Calculated properties

Within MACE-MPA-0 (machine-learned potential), LiLuPdSn (space group F-43m) is found to have a volume of 18.3 Å^3/atom.
Within r²SCAN+D4, Ba₂Ga₂Al₂Se₅S₃ (space group P1) is found to have a static dielectric constant κ of 8.4.
CaLaPdAu (space group F-43m) was studied in revTPSS, where its formation energy from the elements equals -0.65 eV atom⁻¹.
fluorite-type SnO₂ was studied in r²SCAN+D3(BJ)-ATM, where its formation energy from the elements equals -1.64 eV atom⁻¹. As measured, SnO2 (cassiterite, P42/mnm) has a formation enthalpy of -581 kJ/mol (298 K).
Within optB86b-vdW, NaCd₂GaO₄ (space group I-42m) is found to have a calculated lowest direct band-gap energy E_dir of 1.018 eV.
NaAg₃TiS₄ (space group P-43m) was studied in r²SCAN, where its lattice thermal conductivity (κxx + κyy + κzz)/3 at 300 K equals 1.507 W/mK and its directionally averaged lattice thermal conductivity at 300 K without isotope scattering equals 1.512 W/mK.
Within GGA-PBEsol, Mo₃WO₁₂ (space group P1) ((001) plane strained biaxially by +3%) is found to have a volume of 13.6 Å^3/atom.
Within PET-MAD-S 1.6 (machine-learned potential), Al₄Sn₂TeS (space group I-4) is found to have a volume of 27.3 Å^3/atom.